DFT results

We ran N12 on Ta3W2Mo (Cmmm) and found that its average DOS within approximately ±0.4 eV of the Fermi level is 0.771 states/eV per atom.

We ran PET-MAD-S 1.6 (machine-learned potential) on Al₇P₄Sb₃ (R3) and found that its B_0 is 65 GPa.

When neutral V_Pd in ScPd₂Ni (P4/mmm) (supercell of 32 atoms) is calculated with DFT-PBEsol, the mean outward NN displacement Δr around the defect is -0.034 angstrom and the displacement d_max of the most displaced host atom is 0.114 angstrom.

We ran DFT-PBEsol on LaLu₅Nb₂O₁₄ (C2/m) and found that its mean atomic volume is 12.7 Å³/atom.

We ran DFT-HSE06 on Pt_In in indium(II) telluride-II (1 out of 16) (remark: doubtful) and found that its substitution energy E_sub is 0.23 eV.

We ran DFT-PBEsol on a V₃W(0 0 1) slab (Cmcm) (d_slab = 6.4 Å) and found that its surface energy σ is 3.00 J/m2.

We ran HSE06+D3(BJ) on a freestanding sheet of Zr₂TaSe₆ (C2/m) (layer count 2) and found that its average DOS within approximately ±0.2 eV of the Fermi level is 0.267 states/eV per atom.

When a neutral Ta vacancy (next to 3 C and 3 N) in Ta5C2N3 (P-6m2) (40-atom cell) is calculated with DFT-r2SCAN, the mean outward NN displacement Δr around the defect is 0.108 angstrom and the displacement d_max of the most displaced host atom is 0.192 angstrom.

When a sheet of BiSbS2I2 (Pmn21) (2 layers) is calculated with r2SCAN+D3(BJ), the energy of cleavage is 0.39 J/m2.

We ran optB88-vdW on the (110) surface of NbPtSi (Pnma) (9.8 Å film) (remark: doubtful: it includes the strain energy of another functional's geometry) and found that its surface energy σ is 2.37 J/m2.

We ran MACE-MPA-0 (machine-learned potential) on Nb₈BC₃ (C2/m) and found that its mean atomic volume is 14.2 Å³/atom.

We ran DFT-HSE06 on SrTaNO₂ (P4mm) and found that its calculated largest spacing between adjacent energy levels near the Fermi level is 2.622 eV and its calculated HOMO-LUMO gap is 2.622 eV. In the lab, SrTaNO2 (I4/mcm) shows an optical gap of 2.1 eV (powder, diffuse reflectance onset).